DFT results

r²SCAN+rVV10 predicts that a (001)-oriented surface of BaZr₂S₄ (I4/mmm) has an E_vac − E_F of 3.28 eV.

r²SCAN gives a (010)-oriented surface of Ca₂Si₃ (Cmcm) an E_vac − E_F of 1.84 eV.

r²SCAN+rVV10 predicts that the (001) surface of SrAuBi (P4/nmm) has an E_vac − E_F of 2.97 eV.

r²SCAN+rVV10 predicts that the (001) surface of CsIr2As2 (I4/mmm) has an E_vac − E_F of 1.62 eV.

r²SCAN+rVV10 gives a (0001)-oriented surface of Na₂Zr₆N₇ (P-3m1) an E_vac − E_F of 3.64 eV.

Experimentally, LaS (phase not stated) has a work function of 4.15 eV (1700 K, thermionic emission). r²SCAN gives the (10-12) surface of LaS (P63/mmc) an E_vac − E_F of 2.24 eV.

GGA-PBE gives the (100) surface of LaMgNi4 (F-43m) (no spin) an E_vac − E_F of 3.78 eV.

r²SCAN gives the (211) surface of Pd2ZrIn (Fm-3m) an E_vac − E_F of 3.94 eV.

r²SCAN predicts that a (310)-oriented surface of MoAl₁₂ (Im-3) has an E_vac − E_F of 4.20 eV.

r²SCAN predicts that the (001) surface of RbPd5Pb3 (P4/mmm) has an E_vac − E_F of 1.33 eV.

r²SCAN gives a (10-12)-oriented surface of BaPdHg (P6₃/mmc) an E_vac − E_F of 2.51 eV.

r²SCAN predicts that a (100)-oriented surface of ErPt₂Si₂ (I4/mmm) has an E_vac − E_F of 4.57 eV.